First-principles data

[MACE-MPA-0 (machine-learned potential)] CuIn3 [Pm-3m]: total energy with respect to the C2/m structure = 99.67 meV/atom